Calculated properties

* InGaZnO4 quenched into the amorphous state at 270 K ps⁻¹, defect-free, melt-quenched sample 3: HSE06 ΔSCF on r2SCAN geometries (remark: such values missed their lab check; a learned potential made the glass) change in the mean binding-energy difference O 1s less In 3d (relative to crystalline In2O3) 0.02 eV, change in the mean binding-energy difference O 1s less Ga 2p (relative to crystalline β-Ga2O3) -0.32 eV, change in the mean binding-energy difference O 1s less Zn 2p (relative to crystalline ZnO) -0.27 eV
* amorphous InZnO_x (In/Zn = 1/3), defect-free, melt-quenched sample 2: LAK ΔSCF on r2SCAN geometries (remark: such values missed their lab check; a learned potential made the glass) change in the mean binding-energy difference O 1s less In 3d (relative to crystalline In2O3) -0.02 eV, change in the mean binding-energy difference O 1s less Zn 2p (relative to crystalline ZnO) -0.44 eV
* amorphous InGaO_x (In/Ga = 3/1), defects: none: LAK ΔSCF on r2SCAN geometries (remark: such values missed their lab check; a learned potential made the glass) change in the mean binding-energy difference O 1s less In 3d (relative to crystalline In2O3, highest of 4 quenched samples) 0.01 eV, scatter (1σ) of the change in the mean binding-energy difference O 1s less In 3d (over 4 quenched samples) 0.05 eV
* In-Ga-Zn oxide (amorphous, 2:2:1 metal atomic ratio), defect-free, melt-quenched sample 5: LAK ΔSCF on r2SCAN geometries (remark: such values missed their lab check; a learned potential made the glass) change in the mean binding-energy difference O 1s less In 3d (relative to crystalline In2O3) -0.01 eV, change in the mean binding-energy difference O 1s less Ga 2p (relative to crystalline β-Ga2O3) -0.28 eV, change in the mean binding-energy difference O 1s less Zn 2p (relative to crystalline ZnO) -0.50 eV
* In-Ga-Zn oxide (amorphous, 1:1:4 metal atomic ratio), defects: none: HSE06 ΔSCF on r2SCAN geometries (remark: such values missed their lab check; a learned potential made the glass) change in the mean binding-energy difference O 1s less In 3d (relative to crystalline In2O3, highest of 4 quenched samples) 0.15 eV, scatter (1σ) of the change in the mean binding-energy difference O 1s less In 3d (over 4 quenched samples) 0.06 eV, change in the mean binding-energy difference O 1s less Zn 2p (relative to crystalline ZnO, mean over 4 quenched samples) -0.28 eV, change in the mean binding-energy difference O 1s less Zn 2p (relative to crystalline ZnO, lowest of 4 quenched samples) -0.37 eV, change in the mean binding-energy difference O 1s less Zn 2p (relative to crystalline ZnO, highest of 4 quenched samples) -0.12 eV, scatter (1σ) of the change in the mean binding-energy difference O 1s less Zn 2p (over 4 quenched samples) 0.11 eV
* In-Ga-Zn oxide (amorphous, 2:1:1 metal atomic ratio), defect-free, melt-quenched sample 2: LAK ΔSCF on r2SCAN geometries (remark: such values missed their lab check; a learned potential made the glass) change in the mean binding-energy difference O 1s less In 3d (relative to crystalline In2O3) 0.04 eV, change in the mean binding-energy difference O 1s less Ga 2p (relative to crystalline β-Ga2O3) -0.29 eV, change in the mean binding-energy difference O 1s less Zn 2p (relative to crystalline ZnO) -0.46 eV